Calculated properties

MoP (space group P-6m2), O migration by the interstitial mechanism, in the fastest direction, nearly isotropic by RPBE + harmonic transition-state theory on rescaled r²SCAN geometries and vibrations (remark: not checked against measurements) => common logarithm of the diffusion constant in m² s⁻¹ at 100 °C -34.1, common logarithm of the diffusion constant in m² s⁻¹ at 400 °C -21.4, common logarithm of the diffusion constant in m² s⁻¹ at 800 °C -15.4, effective activation energy of diffusivity, −k$_B$ d(ln D)/d(1/T), at 400 °C 2.12 eV, log10 of the diffusion pre-exponential factor D$_0$ (m²/s) at 400 °C -5.5
Al(CH$_3$)F on the (111) surface of platinum by r²SCAN+rVV10//rev-vdW-DF2 (remark: the same calculation in rev-vdW-DF2 missed its lab check; a bond is so stretched that an adsorbate may be little more than its pieces; some starts fell apart, so it may be short-lived) => formation energy relative to Al(s), CH$_4$(g), HF(g) and H$_2$(g) -3.45 eV
otherwise clean GaAs(001)-c(4×4)β, reaction C(CH3)3* → H* + CH2C(CH3)2(g) (β-hydride elimination; the group's β H atom goes to a surface As atom that is two bonds from its site) at the two atoms of one dimer (As-C(CH3)3 and bare As), the dimer is the middle one of its block, 1.28 nm² cell by HSE06-D3(BJ)//r²SCAN+rVV10 (remark: not checked against measurements; a higher saddle may lie on the way; the saddle covers only part of the step) => forward activation energy 1.44 eV
N$_2$ dissociation (N$_2$* → 2 N*) on Ir(211) with 9.1 preadsorbed NH per nm², 1.09 nm² cell by harmonic transition-state theory on optB88-vdW//rev-vdW-DF2 (remark: the same calculation in rev-vdW-DF2 missed its lab check on clean surfaces' barriers; the barrier may be too high, as the path starts above the reactants' lowest state) => log10 of the reverse rate coefficient in s⁻¹ per surface site at 300 °C, for unit coverages of the reacting species 4.2, log10 of the unblocked reaction probability per gas-surface encounter at 300 °C (no blocking by the layer) -24.4
an SnS-type monolayer of SnS, at +1% biaxial strain, in a form that is relaxed from a start with the two planes slid opposite ways, and the metals close together between the chalcogens, on the polar form's lattice by DFT-PBEsol (remark: not checked against measurements) => total energy with respect to the polar structure 415.66 meV per 4-atom cell
monoclinic ZrO$_2$($\bar{1}$11) hydroxylated to 4.5 bridged OH groups/nm², O atom (bonded to C, and to Zr of the surface) of intact adsorbed MeCHO, coverage 0.75 per nm² by PBEsol ΔSCF on r²SCAN+rVV10 geometries (remark: its lab check passed, but had no case like this; a bond of the surface opens) => binding energy E$_b$ of the oxygen 1s level with respect to the vacuum level of the surface without adsorbates (calibrated to one measured line) 535.56 eV, ΔBE(O 1s) vs. the substrate peak 0.73 eV
niobium nitride NbN (space group Fm$\bar{3}$m, #225), in uniaxial strain normal to (111), lateral lattice held by DFT-r2SCAN (remark: in r2SCAN the structure is unstable, or nearly so, even before it's strained) => energy relative to the unstrained structure at 54% tensile strain 2103.7 meV per atom, energy relative to the unstrained structure at 57% tensile strain 2274.5 meV per atom, energy relative to the unstrained structure at 60% tensile strain 2443.2 meV per atom
(0001) surface of β-Si$_3$N$_4$ covered by 6.0 NH$_2$ and 6.0 NH per nm², reaction N-H* + V(NMe2)4 → N-V(NMe2)3* + HNMe2 (first ligand exchange), 1.50 nm² cell by RPBE//r²SCAN+rVV10 (remark: r2SCAN+rVV10 missed its lab check on barriers; includes a rearrangement after desorption) => ΔE‡_overall, largest rise from any state to a subsequent one, desorption step included 2.87 eV
short-circuited Mo(110)/wurtzite Al$_{0.67}$Sc$_{0.33}$N(0001)/Mo(110) capacitor, 8 cation planes thick, ordered alloy with zigzag chains of the rarer cation, at -1% biaxial strain, bcc Mo strained to fit the film, abrupt single-domain model by RPBE on r²SCAN+rVV10 geometries (remark: not checked against measurements; the electrode is strained by up to 5.3%) => out-of-plane electric field in the film (negative when opposite to the polarization) -0.4 MV/cm
unsupported 10-cation-layer slab model of the rutile (P42/mnm) SnO$_2$ (001) surface, with 1 HF taken up on each face per 23 Å² cell by r²SCAN on r²SCAN+rVV10 geometries (remark: not checked against measurements) => surface energy γ (mean of both faces, relative to the crystal and free HF at 0 K) 0.56 J/m^2, energy relative to bulk rutile (P42/mnm) and isolated HF at 0 K 156.6 meV per cation, average adsorption energy E$_{ads}$ per HF molecule, referenced to the clean slab (negative if favourable) -2.225 eV
reaction SiH3CH3* → CH3* + SiH3* on Ru/Si-terminated CsCl-type RuSi(110) precovered with 3.1 PF3 per nm², 0.97 nm² cell by harmonic transition-state theory on optB88-vdW//rev-vdW-DF2 (remark: the same calculation in rev-vdW-DF2 missed its lab check on clean surfaces' barriers; it may split as it lands; the surface itself rearranges) => log10 of the rate constant of the forward reaction in s⁻¹ at 200 °C 0.4, log10 of the rate constant of the forward reaction in s⁻¹ at 300 °C 2.6, log10 of the rate constant of the forward reaction in s⁻¹ at 400 °C 4.1
V2N (space group P-31m), O migration by the interstitial mechanism by DFT-r2SCAN (remark: not checked against measurements) => activation barrier for 3D migration neglecting zero-point vibrational energy 2.65 eV, migration energy for three-dimensional diffusion including zero-point energy 2.64 eV
amorphous gallium zinc oxide with an atomic Ga:Zn ratio of 1:1, O atom (neighbours Ga at 1.83 Å (which has 4 O), Ga at 1.94 Å (5 O), Ga at 2.00 Å (5 O)), defect-free, quenched sample 1, 1 eV broadening, energy scale calibrated to ZnO's measured peak by r²SCAN with half a core hole (remark: not checked against measurements; a learned potential made the glass) => O K-edge absorption intensity at the top of peak 1 of 4 (as a cross section) 1.46 Mb, O K-edge absorption cross section at the 2nd of 4 peaks 0.61 Mb, O K-edge XANES intensity at the top of peak 3 of 4 (as a cross section) 0.96 Mb, O K-edge XAS peak cross-section (peak 4 of 4) 0.56 Mb
diamond (C), Pt$_\text{C}$ defect, charge 0, atom: C with 4 C at 1.53 to 1.59 Å, 2.7 Å from the defect by r²SCAN ΔSCF (remark: such values missed their lab check; the ground state's spin is unsure; one k-point can split like atoms by about 0.3 eV) => ΔE$_B$(C 1s) relative to the perfect crystal 0.22 eV, C 1s BE shift due to initial-state effects, relative to the perfect lattice 0.37 eV, core-hole screening component of the carbon 1s XPS chemical shift vs. the defect-free crystal -0.15 eV
ordered In$_{0.25}$Al$_{0.75}$As (space group P$\bar{4}$3m, #215), Ta$_\text{Al}$ defect, an ordered alloy, with the pure elements as reservoirs by rev-vdW-DF2 with HSE06 band edges (remark: not checked against measurements) => defect formation energy at mid-gap 2.96 eV, ground-state defect charge for E$_F$ − E$_V$ = E$_g$/2 1 e
vapor-phase Cr(C$_2$H$_4$)(CO)$_5$ splitting into neutral Cr(CO)$_5$ and C$_2$H$_4$ fragments by ωB97M-V//ωB97X-D3(BJ) (remark: not checked against measurements) => 0 K bond dissociation energy 1.11 eV
gaseous AlH(SiMe3), name: hydrido(trimethylsilyl)aluminium by G0W0@ωB97X-D3(BJ)//ωB97X-D3(BJ) (remark: not checked against measurements) => binding energy of occupied level 1 counted down from the HOMO, degenerate levels counted once 7.1 eV, binding energy of occupied level 2 counted down from the HOMO, degenerate levels counted once 9.1 eV, binding energy of occupied level 3 counted down from the HOMO, degenerate levels counted once 9.6 eV, binding energy of occupied level 4 counted down from the HOMO, degenerate levels counted once 11.0 eV, binding energy of occupied level 5 counted down from the HOMO, degenerate levels counted once 12.6 eV, binding energy of occupied level 6 counted down from the HOMO, degenerate levels counted once 13.1 eV
8-formula-unit SrHfO$_3$ perovskite supercell with 1 Cd substituted for Sr, stress-free, space group P-4m2, pseudocubic axes a ≤ b ≤ c by DFT-PBEsol (remark: not checked against measurements) => cell length a 4.051 angstrom, unit-cell edge length b 4.051 angstrom, cell length c 4.074 angstrom, volume per formula unit 66.86 Å^3, mean interoctahedral B–X–B bond angle 155.3 deg
ordered Ga$_{0.25}$Al$_{0.75}$P (space group P$\bar{4}$3m, #215), N$_\text{i}$ defect, an ordered alloy by r²SCAN with HSE06 band edges (remark: a lower state may be missing; such peaks were too low in GaN) => PL peak position for radiative hole capture by the -1 charge state 1.02 eV
reaction Ru(EtCp)2* → Ru(cyclo[C(CH2CH3)CCHCHCH])(EtCp)* + H* on Ru(10-15) precovered with 5.9 O per nm², 1.69 nm² cell by harmonic transition-state theory on RPBE//rev-vdW-DF2 (remark: the layer rearranges into a higher form than its reference, and a lower one may exist; an adsorbate's ring lies on the surface, and has nearly left its metal; an adsorbed state may be short-lived; the search may have missed a lower arrangement of the layer; may be too fast, as any rise to the separated fragments isn't counted; the reactant is unbound in this method, so this means little) => log10 of the rate constant of the forward reaction in s⁻¹ at 200 °C 7.9, log10 of the rate constant of the forward reaction in s⁻¹ at 300 °C 8.9, log10 of the rate constant of the forward reaction in s⁻¹ at 400 °C 9.6
CoCl2(10-14) with one added CoCl2 unit, added Co atom (originally bonded to 4 Cl) carrying 2 N2H4, 1.49 nm² cell by r²SCAN+rVV10 => Bader charge of the Co atom 1.22 e, Σq_Bader over the ligands 0.32 e, displacement of the Co atom away from the surface 0.43 angstrom, d$_{min}$(Co–surface) 2.40 angstrom, number of surface bonds retained by the Co atom 2
interstitial O near the interface of amorphous Al2O3 on amorphous InGaZnO4, 5.0 Å into the amorphous Al2O3 from interface 2, bonded to 1 O at charge +2, bonded to 3 Al at charge -2 by DFT-r2SCAN (remark: one site in one model; shallow levels aren't counted; its depth differs with its charge) => stable charge state at the VBM of amorphous InGaZnO$_4$ 0.00 e, most stable charge state when E$_F$ lies at the CBM of a-InGaZnO$_4$ -2 e
hexagonal La2O3 (space group P-3m1), N on O's site next to Si on La's site, charge -2, at a 6-fold site of O, C1 but nearly Cs symmetry by PBEsol at r²SCAN's lattice => average Si–O bond length over 2 bonds to the defect Si 1.782 angstrom, N–Si bond length at the defect 1.812 angstrom
the reaction Hf(cyclo[CCHCHCHCH])(NH)* → Hf(cyclo[CCHCHCHCH])* + NH* on Hf/N-terminated HfN(100) by harmonic transition-state theory on optB88-vdW//rev-vdW-DF2 (remark: the same calculation in rev-vdW-DF2 missed its lab check on barriers) => log10 of the rate constant of the forward reaction in s⁻¹ at 200 °C -12.4, log10 of the rate constant of the forward reaction in s⁻¹ at 300 °C -8.1, log10 of the rate constant of the forward reaction in s⁻¹ at 400 °C -5.1, log10 of the reverse rate coefficient in s⁻¹ per surface site at 300 °C, for unit coverages of the reacting species 9.1
amorphous In-Ga-Zn oxide (In:Ga:Zn = 1:3:2), 12 non-hydroxyl O atoms (those within 4 Å of the defect) at interstitial H (charge -1; as a hydroxyl; nearest metals Zn at 2.6 Å, Zn at 2.7 Å, Ga at 2.7 Å, In at 2.8 Å and Ga at 2.9 Å) by DFT-r2SCAN (remark: not checked against measurements; a learned potential made the glass; metals trap two of the electrons, and in HSE06 such forms are almost never as stable as charge +1; without the cell's charged background, about 0.2 eV higher per unit of positive charge) => average O 1s XPS binding-energy shift (initial-state approximation, referenced to the same atoms without the defect) 0.03 eV
zinc indium gallium oxide ZnInGaO$_4$ (space group R3m, #160), W$_\text{Zn}$ defect, ordered model, charge +4, no free-carrier scattering, 1e20 defects/cm³ by r²SCAN + T-matrix and Boltzmann transport (remark: this method missed its lab check on dopants that give free carriers; the defect's scattering is probably a little low; the real, disordered material conducts heat much less well) => average defect scattering rate of 0.5 THz phonons from the force-constant difference alone 0.073 ns⁻¹, average defect scattering rate of 1 THz phonons from the force-constant difference alone 1.6 ns⁻¹
Cu$_2$O(111) (clean surface), surface Cu atom (bonded to H and O; 0.8 Å below the adsorbate-free surface's top heavy atom) beside reacted SiH3(NiPr2) (split into C6H16NSi (on Cu and O) and H (on Cu)), coverage 0.81 per nm² by r²SCAN+rVV10 (remark: another termination may be more stable; the surface is metastable, as it has a lower form; includes a rearrangement of the slab; other products may be lower) => bond length d(Cu-H) 1.64 angstrom, bond length d(Cu-O) 1.90 angstrom
niobium phosphide NbP (space group I4$_1$md, #109), freestanding 0.66-nm-thick (112)-oriented thin film, 6 atomic layers, unlike faces with the top one Nb-terminated, with 3.4 Cl atoms/nm² adsorbed in an ordered layer on the top face by DFT-r2SCAN (remark: magnetic here, unlike the bulk, perhaps spuriously; functionals differ widely on its moments) => N(E$_F$) per atom of the conductor 0.524 states/(eV atom)
OH⁻ cleavage of Si-C in SiF$_3$-CH$_2$Cl(aq), a cluster model of a low-κ film as made or after plasma, 3 further explicit waters, etchant at 1 mol/L, associative path by ωB97M-V/SMD//B3LYP-D4 (remark: this method missed its lab check) => in vacuo electronic energy contribution to the free energy of activation at 25 °C 144.0 kJ mol⁻¹, implicit-solvent correction to the activation free energy at 25 °C -13.1 kJ mol⁻¹, ZPE part of the Gibbs barrier (25 °C) -10.0 kJ mol⁻¹, thermal correction to ΔH‡ at 25 °C (ZPE not included) -3.8 kJ mol⁻¹, −TΔ‡S (25 °C) 8.4 kJ mol⁻¹
an O vacancy with 2 N in place of 2 O beside it near the interface of orthorhombic HfO2(100) on amorphous SiO2, 0.3 Å into the orthorhombic HfO2 from interface 1 by DFT-HSE06 (remark: one site in one model; the defect moves or rebonds away from this site) => net spin magnetic moment in charge state 0 0.00 μB
m-HfO$_2$, C$_\text{O}$-V$_\text{O}$, on the O site with 4 Hf neighbours at a mean 2.20 Å and the O site with 4 Hf neighbours at a mean 2.20 Å, net spin 1 μB at charge -1 and 0 μB at charge -2, in a metastable form at charge -1 by DD-r²SCAN (remark: such values missed their lab check) => spectral width of the emission at T = 0 K (e⁻ capture, initial q = -1) 0.46 eV
SiF$_2$ adsorbed on the Si-terminated HfSi(210) surface (b < c < a) by RPBE//rev-vdW-DF2 (remark: the same calculation in rev-vdW-DF2 missed its lab check) => surface binding energy of the adsorbate, E$_b$ (negative if bound) -1.36 eV, formation energy referenced to gas-phase HF, SiH$_4$ and H$_2$ -2.24 eV